SrBeF₄ [P2₁/c]
functional: DFT (r2SCAN)
average QTAIM charge of Sr: 1.76 e
average QTAIM charge of Be: 1.78 e
average QTAIM charge of F: -0.88 e

FrK3I4 [P2/c]
functional: r2SCAN+rVV10
average QTAIM charge of Fr: 0.80 e
average QTAIM charge of K: 0.84 e
average QTAIM charge of I: -0.83 e

Ca₅Cu₂Ga [I4/mcm]
functional: DFT (r2SCAN)
average QTAIM charge of Ca: 1.25 e
average QTAIM charge of Cu: -1.70 e
average QTAIM charge of Ga: -2.85 e

TiGeSb [P4/nmm]
functional: DFT (r2SCAN)
average QTAIM charge of Ti: 1.29 e
average QTAIM charge of Ge: -0.57 e
average QTAIM charge of Sb: -0.72 e

HfAg2Zn3 [P6/mmm]
functional: DFT (r2SCAN)
average QTAIM charge of Hf: 1.57 e
average QTAIM charge of Ag: -0.72 e
average QTAIM charge of Zn: -0.04 e

MnPd₈Ge₂ [Cm]
functional: DFT (r2SCAN)
average QTAIM charge of Mn: 0.95 e
average QTAIM charge of Pd: -0.25 e
average QTAIM charge of Ge: 0.53 e

CaAu4Bi [F-43m]
functional: DFT (r2SCAN)
average QTAIM charge of Ca: 1.47 e
average QTAIM charge of Au: -0.40 e
average QTAIM charge of Bi: 0.15 e

Rb₄Ce₃BiS₈ [R3̄m]
functional: r2SCAN+rVV10
average QTAIM charge of Rb: 0.80 e
average QTAIM charge of Ce: 1.89 e
average QTAIM charge of Bi: 1.38 e
average QTAIM charge of S: -1.28 e

KSr₃IrO₆ [R3̄c]
functional: DFT (r2SCAN)
average QTAIM charge of K: 0.77 e
average QTAIM charge of Sr: 1.60 e
average QTAIM charge of Ir: 1.89 e
average QTAIM charge of O: -1.24 e

Sr₂NiIr₃As₄ [P4̄m2]
functional: DFT (r2SCAN)
average QTAIM charge of Sr: 1.40 e
average QTAIM charge of Ni: 0.08 e
average QTAIM charge of Ir: -0.73 e
average QTAIM charge of As: -0.17 e

SrAu2Sn2 [I4/mmm]
functional: DFT (r2SCAN)
average QTAIM charge of Sr: 1.47 e
average QTAIM charge of Au: -1.02 e
average QTAIM charge of Sn: 0.29 e

C₁₃H₁₆N₂O₂ [Cc]
functional: r2SCAN+rVV10
average QTAIM charge of C: 0.20 e
average QTAIM charge of H: 0.10 e
average QTAIM charge of O: -1.24 e
average QTAIM charge of N: -0.86 e

PaIrS₄ [Cccm]
functional: DFT (r2SCAN)
average QTAIM charge of Pa: 2.32 e
average QTAIM charge of Ir: 0.54 e
average QTAIM charge of S: -0.71 e

Ca₃AlN₃ [Cmce]
functional: DFT (r2SCAN)
average QTAIM charge of Ca: 1.41 e
average QTAIM charge of Al: 2.42 e
average QTAIM charge of N: -2.22 e

C20H20CoN6O10 [P-1]
functional: r2SCAN+rVV10
average QTAIM charge of Co: 1.42 e
average QTAIM charge of C: 0.38 e
average QTAIM charge of O: -0.96 e
average QTAIM charge of N: -0.77 e
average QTAIM charge of H: 0.26 e

C20H14N6PdS4 [P-1]
functional: r2SCAN+rVV10
average QTAIM charge of Pd: 0.36 e
average QTAIM charge of C: 0.31 e
average QTAIM charge of N: -1.30 e
average QTAIM charge of H: 0.12 e
average QTAIM charge of S: -0.09 e

K₇Ta(SO₄)₆ [R3̄]
functional: DFT (r2SCAN)
average QTAIM charge of K: 0.90 e
average QTAIM charge of Ta: 3.12 e
average QTAIM charge of S: 4.07 e
average QTAIM charge of O: -1.41 e

Y₂RuIr [P4/mmm]
functional: DFT (r2SCAN)
average QTAIM charge of Y: 1.60 e
average QTAIM charge of Ru: -1.48 e
average QTAIM charge of Ir: -1.72 e

FeSi2 [P4/mmm]
functional: DFT (r2SCAN)
average QTAIM charge of Fe: -0.55 e
average QTAIM charge of Si: 0.27 e

C₁₂H₄F₆ [C2/c]
functional: r2SCAN+rVV10
average QTAIM charge of C: 0.30 e
average QTAIM charge of H: 0.13 e
average QTAIM charge of F: -0.68 e

YScTe₂ [P3̄m1]
functional: r2SCAN+rVV10
average QTAIM charge of Y: 1.57 e
average QTAIM charge of Sc: 1.47 e
average QTAIM charge of Te: -1.52 e

Mg₂Au₂Sb [P4/mbm]
functional: DFT (r2SCAN)
average QTAIM charge of Mg: 1.62 e
average QTAIM charge of Au: -1.50 e
average QTAIM charge of Sb: -0.25 e

Sc₃In₃TiSe₈ [R3̄m]
functional: r2SCAN+rVV10
average QTAIM charge of Sc: 1.77 e
average QTAIM charge of In: 0.71 e
average QTAIM charge of Ti: 1.73 e
average QTAIM charge of Se: -1.15 e

TlCu2TcCl8 [P-1]
functional: r2SCAN+U+rVV10
average QTAIM charge of Tl: 0.80 e
average QTAIM charge of Cu: 0.83 e
average QTAIM charge of Tc: 1.71 e
average QTAIM charge of Cl: -0.52 e